Relaxed structures from a DFT study of interstitial F near the interface of amorphous HfO2 on amorphous InGaZn4O7

They can include metastable forms and reference structures, such as a clean host or a free molecule. Learned potentials proposed many of the starting structures, and made any amorphous part.

A periodic cell (FGa11Hf40In11O157Zn44, charge -1), relaxed in r2SCAN:
264
Lattice="11 0 0 0 11 0 0 0 26.5684" pbc="T T T"
O 4.38 8.612 0.14
O 10.933 7.122 0.569
O 2.931 6.474 0.67
In 1.401 2.547 0.842
O 6.746 8.962 0.936
O 9.682 9.492 0.896
Zn 0.094 10.803 1.05
Zn 7.313 7.104 1.116
O 6.146 5.553 1.319
O 1.851 9.983 1.312
Zn 5.879 1.792 1.446
Zn 2.835 8.369 1.446
O 1.252 4.5 1.485
O 5.161 10.977 1.505
In 7.954 10.501 1.62
O 10.802 1.577 2.034
Zn 4.401 6.016 1.985
Zn 3.297 0.079 2.065
Zn 10.116 7.917 2.187
O 7.757 1.439 2.326
O 2.574 1.856 2.446
O 5.342 3.264 2.545
Zn 5.486 9.138 2.512
O 8.858 4.131 2.68
Zn 6.88 4.365 2.703
Ga 9.248 2.367 2.799
O 8.378 7.259 2.783
O 4.175 7.805 2.884
Zn 1.432 5.192 3.231
O 3.417 5.409 3.591
O 0.064 6.523 3.637
O 6.992 9.952 3.601
Zn 0.941 1.824 3.705
In 3.684 3.213 3.71
O 10.197 9.198 3.912
O 3.929 10.607 3.93
In 8.979 5.728 4.131
Zn 5.729 0.203 4.413
O 1.665 3.508 4.424
O 9.891 1.886 4.537
Zn 8.156 8.715 4.504
O 7.041 4.865 4.622
Ga 3.544 7.032 4.627
O 2.135 8.392 4.576
Ga 0.349 7.974 4.75
Zn 10.066 10.948 4.765
O 5.001 2.042 4.966
O 1.187 0.316 5.092
Ga 2.693 10.082 5.118
Zn 6.331 3.338 5.472
O 8.195 7.199 5.659
O 5 7.395 5.708
Zn 0.962 4.681 5.884
O 9.966 4.985 5.869
Zn 9.471 3.093 6.123
O 2.323 6.074 6.105
Zn 6.45 6.129 6.097
O 8.836 10.372 6.149
O 5.96 10.861 6.446
O 0.026 7.906 6.544
Ga 1.039 1.411 6.633
Zn 4.556 1.361 6.689
O 7.705 2.407 6.748
O 5.247 4.467 6.799
Zn 5.29 8.956 6.825
O 3.37 9.665 6.798
O 0.352 3.067 6.937
Ga 7.657 0.508 6.969
O 2.731 1.233 7.322
Zn 3.63 5.293 7.406
In 9.357 6.586 7.352
Zn 10.257 9.572 7.432
Zn 1.846 7.574 7.462
O 10.907 0.421 7.698
O 7.479 5.572 7.923
O 5.039 2.086 8.429
In 6.428 3.703 8.422
Ga 2.662 10.55 8.358
O 1.4 9.194 8.546
O 3.356 6.91 8.581
O 6.138 8.344 8.559
O 9.27 8.376 8.61
Zn 0.466 4.026 8.739
O 7.547 0.273 8.834
O 2.453 4.24 8.819
O 10.603 5.743 8.826
Zn 3.132 2.446 9.147
Zn 5.638 0.433 9.197
Ga 0.173 0.931 9.471
Zn 4.374 8.291 9.478
O 4.141 10.241 9.537
O 2.006 0.748 9.75
In 6.716 6.448 9.678
In 7.838 9.324 9.725
O 10.724 2.629 9.848
O 5.194 5.002 9.975
O 7.195 3.138 10.336
In 3.031 5.672 10.341
In 0.538 8.963 10.392
O 10.285 10.648 10.387
Ga 10.355 6.268 10.61
Zn 7.961 1.362 10.686
O 1.255 6.975 10.757
O 8.406 5.877 10.853
O 3.726 2.382 11.019
F 5.755 0.93 11.133
O 6.859 8.01 11.121
Zn 5.411 3.411 11.285
O 4.039 7.438 11.326
O 9.892 8.051 11.427
In 3.531 0.186 11.484
O 7.833 10.559 11.482
Zn 8.531 4.117 11.61
O 10.633 4.781 11.739
Zn 10.845 2.8 11.769
O 1.842 9.876 11.95
Zn 9.54 10.076 12.109
O 9.028 2.151 12.171
Zn 2.397 8.011 12.2
O 2.544 4.873 12.271
Zn 8.287 7.167 12.431
Ga 5.445 8.082 12.381
Zn 2.624 2.858 12.461
O 4.884 9.803 12.558
Zn 6.524 10.825 12.938
O 0.984 1.921 13.04
Zn 0.783 5.497 13.113
O 5.224 3.932 13.204
O 3.8 0.954 13.476
O 6.415 6.979 13.489
O 8.249 4.239 13.651
O 1.505 7.254 13.695
Zn 1.105 10.941 13.695
O 10.26 10 13.831
O 6.66 1.595 13.879
Ga 8.339 2.391 13.89
Zn 3.668 4.99 13.872
Zn 6.515 5.073 14.029
O 9.445 6.781 13.971
Zn 10.786 8.132 14.252
O 7.194 9.543 14.318
O 2.971 3.173 14.462
Zn 4.115 10.271 14.571
Hf 4.877 2.212 14.694
O 0.009 4.402 14.68
O 4.49 8.296 14.825
O 2.183 9.799 14.936
Hf 1.13 2.76 15.062
O 9.369 1.584 15.185
Hf 9.296 5.319 15.348
Hf 2.579 7.774 15.45
Hf 8.766 10.35 15.353
O 3.086 5.802 15.505
Hf 6.509 7.877 15.526
O 0.998 0.925 15.655
O 7.269 5.943 15.682
O 5.115 3.808 16.04
O 4.813 0.701 16.059
O 0.621 7.879 16.108
O 8.461 8.413 16.182
O 8.22 3.801 16.271
O 7.59 0.456 16.57
O 10.306 10.017 16.559
O 1.85 3.373 16.873
Hf 1.332 10.332 16.901
O 5.327 6.531 17.059
O 5.888 9.088 17.06
Hf 8.761 2.092 17.224
Hf 3.413 4.682 17.196
O 9.798 6.054 17.192
O 2.86 8.78 17.25
Hf 6.609 4.729 17.39
Hf 10.091 8.07 17.437
Hf 5.875 0.059 17.694
O 1.974 0.733 18.131
O 10.258 3.522 18.091
Hf 4.467 7.931 18.211
O 10.163 1.026 18.307
O 7.249 2.831 18.334
O 2.981 6.241 18.408
O 4.902 4.242 18.539
Hf 0.916 2.325 18.558
O 0.317 9.411 18.642
O 7.662 5.814 18.794
O 7.486 0.249 19.047
O 8.772 8.652 18.951
O 4.717 9.889 18.985
O 5.098 1.486 19.248
Hf 9.558 5.123 19.207
O 2.322 3.796 19.29
O 0.321 6.862 19.392
Hf 9.364 10.6 19.587
O 5.618 7.424 19.854
Hf 4.19 3.211 20.128
Hf 1.839 5.665 20.155
Hf 7.202 1.973 20.321
Hf 7.656 7.675 20.305
O 8.64 3.63 20.389
Hf 1.048 8.746 20.375
O 0.622 1.983 20.548
O 2.386 10.292 20.6
Hf 4.348 10.955 20.587
O 2.728 7.567 20.714
O 10.935 4.665 20.758
O 8.979 1.116 20.859
O 8.981 6.399 20.962
O 5.904 3.399 21.139
O 10.873 10.324 21.072
O 3.331 1.649 21.228
O 3.595 5.005 21.241
O 8.347 9.508 21.314
O 6.161 0.508 21.455
Hf 9.998 2.737 21.588
Hf 4.687 7.352 21.695
Hf 1.574 0.696 21.875
O 4.71 9.425 21.914
O 10.957 7.972 22.086
O 6.71 7.965 22.174
O 1.4 5.908 22.354
Hf 10.213 5.892 22.503
O 7.872 2.527 22.694
O 5.76 5.866 22.671
Hf 6.602 10.021 22.723
Hf 9.891 9.855 22.873
O 10.821 1.137 22.962
O 1.737 3.223 22.956
Hf 6.548 4.048 22.998
O 1.605 9.723 23.064
O 10.309 3.93 23.225
Hf 2.953 4.649 23.176
O 3.582 7.28 23.399
O 8.285 5.469 23.469
Hf 1.554 7.704 23.466
O 4.628 3.461 23.647
O 8.284 10.872 23.581
O 2.324 0.976 23.835
O 8.844 8.241 23.79
Hf 7.104 7.061 24.109
O 5.725 0.58 24.248
Hf 0.538 2.449 24.492
O 10.965 6.715 24.501
O 6.07 8.877 24.519
Hf 7.754 1.489 24.676
O 10.747 9.691 24.79
Hf 4.048 1.868 24.868
Zn 9.139 4.122 24.92
O 2.463 5.655 24.88
O 7.178 3.564 24.998
O 9.539 2.088 25.127
Hf 1.82 10.411 25.084
O 5.593 6.1 25.271
O 2.122 8.378 25.304
Hf 3.905 7.144 25.496
O 2.396 2.909 25.595
Hf 9.837 8.095 25.661
O 3.665 0.016 25.778
O 10.989 4.091 25.762
O 8.173 7 25.928
O 0.787 0.902 26.072
Hf 5.563 10.174 26.067
O 7.296 0.364 26.329
Zn 5.893 4.385 26.285
O 5.107 2.584 26.381
Hf 1.078 5.659 26.408

A periodic cell (FGa11Hf40In11O157Zn44, net moment 1 μB), relaxed in r2SCAN:
264
Lattice="11 0 0 0 11 0 0 0 26.5684" pbc="T T T"
O 4.384 8.616 0.126
O 10.933 7.121 0.574
O 2.93 6.487 0.678
In 1.361 2.56 0.848
O 9.678 9.483 0.907
O 6.724 8.964 0.959
Zn 0.069 10.814 1.038
Zn 7.315 7.115 1.131
O 1.861 10.007 1.18
O 6.135 5.572 1.332
Zn 2.837 8.39 1.441
Zn 5.909 1.786 1.455
O 1.25 4.513 1.493
O 5.157 10.998 1.484
In 7.957 10.479 1.652
Zn 3.287 0.096 2.03
O 10.777 1.575 2.029
Zn 4.389 6.032 2
Zn 10.108 7.91 2.201
O 7.74 1.432 2.33
O 2.551 1.856 2.439
O 5.304 3.274 2.484
Zn 5.473 9.143 2.541
O 8.829 4.131 2.68
Zn 6.854 4.365 2.713
Ga 9.228 2.37 2.807
O 8.37 7.258 2.781
O 4.148 7.819 2.882
Zn 1.419 5.204 3.242
O 3.414 5.411 3.596
O 0.052 6.533 3.636
O 6.979 9.955 3.614
Zn 0.923 1.834 3.707
In 3.665 3.216 3.701
O 10.188 9.207 3.918
O 3.916 10.607 3.894
In 8.955 5.74 4.133
Zn 5.711 0.214 4.411
O 1.65 3.516 4.418
O 9.882 1.89 4.536
O 7.009 4.87 4.614
Ga 3.521 7.035 4.642
O 2.122 8.403 4.571
Zn 8.157 8.771 4.588
Ga 0.338 7.979 4.756
Zn 10.076 10.956 4.777
O 4.991 2.06 4.945
O 1.184 0.327 5.087
Ga 2.69 10.094 5.106
Zn 6.327 3.342 5.497
O 8.172 7.2 5.665
O 4.988 7.407 5.701
Zn 0.944 4.688 5.883
O 9.947 4.991 5.862
Zn 9.462 3.099 6.128
O 2.308 6.08 6.099
Zn 6.429 6.136 6.102
O 8.818 10.357 6.134
O 5.952 10.875 6.431
O 0.01 7.902 6.546
Ga 1.032 1.423 6.631
Zn 4.545 1.372 6.678
O 7.7 2.406 6.737
O 5.237 4.478 6.8
Zn 5.278 8.964 6.826
O 3.375 9.7 6.782
O 0.341 3.079 6.936
Ga 7.649 0.51 6.961
O 2.723 1.253 7.317
Zn 3.615 5.294 7.406
In 9.342 6.586 7.356
Zn 10.262 9.573 7.444
Zn 1.809 7.554 7.483
O 10.884 0.435 7.683
O 7.468 5.573 7.924
Ga 2.656 10.559 8.347
O 5.033 2.092 8.419
In 6.411 3.714 8.434
O 1.385 9.205 8.53
O 3.341 6.915 8.575
O 6.13 8.35 8.556
O 9.258 8.379 8.607
Zn 0.461 4.034 8.742
O 7.54 0.278 8.824
O 2.449 4.247 8.816
O 10.61 5.758 8.821
Zn 3.123 2.45 9.143
Zn 5.63 0.439 9.188
Ga 0.162 0.939 9.46
Zn 4.364 8.295 9.469
O 4.132 10.246 9.529
O 1.994 0.75 9.739
In 6.714 6.456 9.68
In 7.831 9.334 9.72
O 10.722 2.637 9.849
O 5.19 5.008 9.975
O 7.19 3.144 10.339
In 3.029 5.675 10.339
In 0.542 8.976 10.391
O 10.277 10.651 10.373
Ga 10.359 6.278 10.608
Zn 7.958 1.37 10.68
O 8.409 5.884 10.849
O 1.258 6.985 10.75
O 3.718 2.386 11.014
F 5.746 0.93 11.126
O 6.862 8.018 11.12
Zn 5.406 3.411 11.287
O 4.039 7.442 11.318
O 9.901 8.059 11.432
In 3.529 0.191 11.477
O 7.831 10.569 11.476
Zn 8.537 4.124 11.604
O 10.636 4.788 11.736
Zn 10.853 2.805 11.77
O 1.841 9.886 11.95
Zn 9.539 10.087 12.101
O 9.033 2.157 12.163
Zn 2.399 8.018 12.192
O 2.546 4.874 12.271
Zn 8.287 7.175 12.424
Ga 5.443 8.086 12.371
Zn 2.63 2.858 12.469
O 4.877 9.806 12.559
Zn 6.52 10.827 12.927
O 0.986 1.933 13.056
Zn 0.788 5.5 13.109
O 5.228 3.932 13.205
O 3.801 0.967 13.471
O 6.404 6.98 13.484
O 8.255 4.242 13.655
O 1.502 7.262 13.687
Zn 1.101 10.956 13.693
O 10.259 10.013 13.825
O 6.664 1.593 13.874
Ga 8.34 2.392 13.876
Zn 3.676 5.001 13.864
Zn 6.52 5.075 14.025
O 9.436 6.791 13.971
Zn 10.782 8.141 14.227
O 7.189 9.543 14.312
O 2.984 3.184 14.476
Zn 4.112 10.278 14.563
Hf 4.886 2.214 14.69
O 0.02 4.414 14.688
O 4.485 8.304 14.831
O 2.178 9.819 14.94
Hf 1.144 2.777 15.074
O 9.359 1.585 15.179
Hf 9.299 5.326 15.343
Hf 8.762 10.358 15.342
Hf 2.571 7.785 15.438
O 3.092 5.815 15.498
Hf 6.508 7.881 15.509
O 0.988 0.949 15.683
O 7.269 5.95 15.684
O 5.138 3.811 16.04
O 4.815 0.699 16.056
O 0.611 7.895 16.095
O 8.453 8.422 16.178
O 8.232 3.813 16.283
O 7.59 0.456 16.573
O 10.294 10.033 16.559
O 1.869 3.384 16.895
Hf 1.323 10.335 16.898
O 5.316 6.506 17.067
O 5.884 9.076 17.056
Hf 8.774 2.089 17.208
Hf 3.437 4.694 17.178
O 9.798 6.057 17.197
O 2.85 8.769 17.251
Hf 6.615 4.729 17.386
Hf 10.077 8.075 17.416
Hf 5.873 0.045 17.683
O 1.973 0.72 18.148
O 10.269 3.521 18.097
Hf 4.461 7.926 18.201
O 10.156 1.029 18.326
O 7.254 2.814 18.324
O 2.98 6.225 18.417
O 4.908 4.228 18.543
Hf 0.925 2.318 18.564
O 0.306 9.403 18.637
O 7.672 5.82 18.816
O 7.483 0.22 19.047
O 8.778 8.633 18.96
O 4.715 9.879 18.984
Hf 9.575 5.114 19.209
O 5.103 1.476 19.253
O 2.321 3.77 19.332
O 0.326 6.843 19.413
Hf 9.363 10.587 19.588
O 5.617 7.41 19.846
Hf 4.192 3.197 20.123
Hf 1.853 5.652 20.156
Hf 7.203 1.955 20.283
Hf 7.66 7.627 20.284
O 8.636 3.612 20.392
Hf 1.048 8.727 20.358
O 0.623 1.969 20.563
O 2.393 10.269 20.611
Hf 4.355 10.938 20.59
O 2.732 7.561 20.722
O 10.938 4.65 20.768
O 8.966 1.1 20.871
O 8.976 6.367 21.004
O 5.915 3.369 21.145
O 10.88 10.311 21.075
O 3.337 1.629 21.241
O 3.631 5.025 21.233
O 8.356 9.492 21.324
O 6.172 0.495 21.456
Hf 9.993 2.719 21.589
Hf 4.696 7.333 21.68
Hf 1.575 0.672 21.868
O 4.726 9.404 21.916
O 10.973 7.959 22.082
O 6.721 7.937 22.159
O 1.413 5.898 22.358
Hf 10.245 5.877 22.509
O 7.913 2.527 22.75
O 5.79 5.847 22.673
Hf 6.639 9.988 22.684
Hf 9.917 9.816 22.874
O 10.837 1.143 22.979
O 1.809 3.244 23.013
Hf 6.548 4.02 22.98
O 1.586 9.726 23.089
O 10.352 3.914 23.224
Hf 3.007 4.692 23.178
O 3.591 7.231 23.395
Hf 1.57 7.705 23.457
O 8.295 5.397 23.551
O 8.305 10.834 23.595
O 4.652 3.457 23.652
O 2.339 0.962 23.841
O 8.874 8.186 23.769
Hf 7.114 7.054 24.104
O 5.746 0.605 24.259
Hf 0.581 2.452 24.487
O 10.992 6.704 24.507
O 6.104 8.876 24.506
Hf 7.759 1.433 24.678
Hf 4.029 1.84 24.806
O 10.743 9.679 24.811
Zn 9.151 4.082 24.889
O 2.493 5.625 24.909
O 7.145 3.506 25.043
O 9.532 2.136 25.144
Hf 1.822 10.399 25.128
O 5.603 6.098 25.267
O 2.137 8.363 25.296
Hf 3.907 7.136 25.504
O 2.461 2.861 25.653
Hf 9.843 8.079 25.669
O 3.689 0.022 25.765
O 0.034 4.071 25.763
O 8.159 7.019 25.935
O 0.763 0.914 26.053
Hf 5.58 10.162 26.066
O 7.325 0.332 26.338
Zn 5.915 4.439 26.303
O 5.212 2.611 26.354
Hf 1.09 5.667 26.416

A periodic cell (FGa11Hf40In11O157Zn44, charge -1), relaxed in r2SCAN:
264
Lattice="11 0 0 0 11 0 0 0 26.5684" pbc="T T T"
O 4.378 8.601 0.144
O 10.941 7.109 0.552
O 2.935 6.466 0.681
In 1.468 2.506 0.841
O 6.763 8.955 0.919
O 9.709 9.489 0.866
Zn 7.343 7.098 1.116
Zn 0.142 10.777 1.054
O 6.175 5.535 1.313
Zn 5.915 1.78 1.427
O 1.863 9.955 1.436
O 1.275 4.463 1.476
Zn 2.862 8.354 1.48
O 5.173 10.97 1.515
In 7.984 10.496 1.59
O 10.865 1.563 2.014
Zn 4.436 6.014 1.974
Zn 3.323 0.051 2.124
Zn 10.17 7.928 2.175
O 7.817 1.436 2.296
O 2.634 1.85 2.461
Zn 5.535 9.134 2.523
O 5.428 3.219 2.591
O 8.914 4.121 2.672
Zn 6.94 4.365 2.692
Ga 9.312 2.356 2.771
O 8.434 7.254 2.762
O 4.242 7.787 2.884
Zn 1.487 5.174 3.212
O 3.469 5.398 3.596
O 0.133 6.51 3.638
O 7.048 9.963 3.574
Zn 0.997 1.839 3.71
In 3.748 3.2 3.73
O 10.295 9.187 3.876
O 3.992 10.566 3.971
In 9.056 5.721 4.112
Zn 5.774 0.236 4.385
O 1.732 3.521 4.423
O 9.995 1.876 4.499
Zn 8.234 8.739 4.473
O 7.098 4.901 4.608
Ga 3.619 7.013 4.628
O 2.209 8.355 4.554
Ga 0.422 7.962 4.749
Zn 10.184 10.944 4.709
O 5.021 2.053 5.032
O 1.296 0.301 5.09
Ga 2.759 10.03 5.155
Zn 6.385 3.355 5.429
O 8.335 7.22 5.624
O 5.071 7.366 5.706
O 10.067 4.959 5.849
Zn 1.064 4.695 5.89
Zn 9.585 3.06 6.103
Zn 6.565 6.159 6.101
O 8.915 10.357 6.058
O 2.427 6.084 6.201
O 5.995 10.83 6.362
Ga 1.221 1.361 6.644
O 7.784 2.364 6.604
O 0.129 7.951 6.557
Zn 4.734 1.351 6.808
Zn 5.347 8.957 6.795
Ga 7.695 0.465 6.883
O 0.491 3.01 6.909
O 5.399 4.438 6.878
O 3.31 9.491 6.867
In 9.488 6.601 7.307
O 2.893 1.142 7.387
Zn 3.78 5.303 7.441
Zn 10.239 9.589 7.357
Zn 2.023 7.657 7.526
O 0.095 0.343 7.694
O 7.61 5.647 7.864
In 6.723 3.635 8.363
O 6.309 8.344 8.38
Ga 2.728 10.429 8.467
O 5.263 2.044 8.568
O 7.67 0.213 8.687
Zn 0.699 3.96 8.669
O 10.738 5.628 8.707
O 3.541 6.902 8.728
O 9.417 8.415 8.718
O 2.674 4.202 8.845
O 1.481 9.079 8.821
Zn 3.3 2.374 9.178
Ga 0.308 0.943 9.443
Zn 5.803 0.497 9.573
In 6.758 6.491 9.566
Zn 4.614 8.319 9.62
O 4.253 10.24 9.615
O 8.265 3.253 9.666
O 2.108 0.689 9.787
In 7.739 9.359 9.798
O 0.14 2.651 9.92
O 5.396 4.928 10.073
In 10.944 8.968 10.276
O 10.116 10.927 10.339
Zn 8.231 1.468 10.374
In 3.265 5.601 10.394
Ga 10.291 5.918 10.447
O 8.442 6.125 10.844
O 6.247 8.063 10.895
O 0.547 7.134 11.049
O 6.986 0.038 11.09
O 3.857 2.213 11.067
In 3.332 0.058 11.531
Zn 5.172 3.572 11.481
Zn 8.394 4.192 11.452
O 9.019 8.886 11.484
O 3.745 7.349 11.569
F 6.876 2.797 11.704
O 10.447 4.598 11.734
Zn 10.736 2.672 11.795
O 1.564 9.909 11.963
Zn 2.042 8.054 12.118
O 2.404 4.781 12.167
Zn 9.425 10.675 12.203
O 9.111 1.621 12.3
Zn 2.597 2.76 12.439
Zn 8.293 7.393 12.477
Ga 5.198 8.055 12.531
O 4.761 9.852 12.595
Zn 6.412 10.901 12.939
O 0.956 1.876 13.054
Zn 0.549 5.536 13.056
O 5.056 4.107 13.362
O 6.532 7.065 13.386
O 3.721 1.008 13.472
O 8.245 4.186 13.537
O 1.431 7.192 13.733
Zn 1.027 10.914 13.707
Ga 8.238 2.346 13.814
Zn 3.399 5.046 13.875
Zn 6.543 5.13 13.898
O 9.545 6.729 13.863
O 10.187 10.032 13.877
O 6.55 1.607 14.005
Zn 10.736 8.185 14.285
O 7.132 9.624 14.281
O 2.859 3.196 14.458
O 4.476 8.182 14.632
Zn 4.071 10.313 14.576
Hf 4.769 2.256 14.742
O 10.941 4.367 14.657
O 2.188 9.798 14.915
Hf 1.034 2.72 15.049
O 9.295 1.611 15.178
Hf 9.251 5.305 15.307
Hf 2.556 7.768 15.407
Hf 8.712 10.381 15.353
Hf 6.486 7.876 15.49
O 2.99 5.797 15.592
O 7.228 5.933 15.594
O 0.913 0.879 15.659
O 4.707 0.696 16.065
O 5.001 3.772 16.144
O 0.604 8.004 16.118
O 8.432 8.383 16.096
O 8.164 3.82 16.249
O 7.529 0.482 16.577
O 10.191 10.04 16.636
O 1.788 3.315 16.864
Hf 1.267 10.289 16.877
O 5.357 6.577 17.02
O 5.819 9.118 16.971
O 9.787 6.057 17.119
Hf 8.718 2.112 17.202
Hf 3.336 4.632 17.244
O 2.868 8.754 17.202
Hf 6.563 4.739 17.373
Hf 10.041 8.061 17.43
Hf 5.823 0.071 17.671
O 1.91 0.683 18.122
O 10.229 3.533 18.062
Hf 4.452 7.921 18.191
O 10.111 1.054 18.317
O 7.21 2.844 18.323
O 2.983 6.249 18.441
Hf 0.873 2.292 18.538
O 4.885 4.299 18.585
O 0.289 9.375 18.639
O 7.66 5.814 18.756
O 8.716 8.644 18.919
O 7.445 0.243 19.044
O 4.717 9.868 18.978
O 5.06 1.486 19.227
O 2.307 3.8 19.245
Hf 9.549 5.118 19.188
O 0.274 6.822 19.361
Hf 9.322 10.595 19.565
O 5.597 7.409 19.847
Hf 4.176 3.22 20.131
Hf 1.812 5.66 20.155
Hf 7.184 1.969 20.303
Hf 7.631 7.665 20.301
O 8.625 3.62 20.373
Hf 1.026 8.753 20.376
O 0.603 1.985 20.539
O 2.366 10.291 20.575
Hf 4.329 10.95 20.571
O 2.683 7.557 20.746
O 10.912 4.653 20.756
O 8.952 1.103 20.855
O 8.95 6.386 20.957
O 5.889 3.385 21.14
O 10.846 10.324 21.053
O 3.31 1.646 21.21
O 3.561 4.983 21.246
O 8.324 9.496 21.294
O 6.133 0.507 21.447
Hf 9.974 2.729 21.581
Hf 4.668 7.344 21.69
Hf 1.558 0.699 21.855
O 4.686 9.419 21.903
O 10.935 7.961 22.067
O 6.686 7.965 22.171
O 1.374 5.888 22.357
Hf 10.19 5.881 22.497
O 7.863 2.524 22.692
O 5.749 5.859 22.656
Hf 6.576 10.019 22.714
Hf 9.871 9.848 22.854
O 10.812 1.124 22.961
O 1.71 3.207 22.951
Hf 6.533 4.042 22.995
O 1.598 9.71 23.021
O 10.284 3.919 23.22
Hf 2.927 4.631 23.181
O 3.569 7.254 23.395
Hf 1.542 7.692 23.443
O 8.266 5.462 23.469
O 4.612 3.455 23.645
O 8.265 10.862 23.567
O 2.348 0.962 23.8
O 8.829 8.236 23.779
Hf 7.09 7.059 24.105
O 5.712 0.58 24.244
Hf 0.517 2.443 24.494
O 10.956 6.712 24.482
O 6.052 8.876 24.513
Hf 7.749 1.483 24.663
O 10.75 9.674 24.755
Hf 4.051 1.853 24.862
Zn 9.123 4.12 24.918
O 2.453 5.644 24.889
O 7.164 3.55 24.994
Hf 1.82 10.405 25.025
O 9.53 2.075 25.131
O 5.582 6.095 25.266
O 2.127 8.383 25.278
Hf 3.89 7.138 25.496
O 2.383 2.901 25.573
Hf 9.839 8.084 25.644
O 10.97 4.091 25.748
O 3.651 0.003 25.778
O 8.175 6.99 25.914
O 0.805 0.873 26.055
Hf 5.551 10.163 26.073
O 7.278 0.37 26.323
Zn 5.888 4.38 26.279
O 5.081 2.587 26.393
Hf 1.075 5.632 26.414
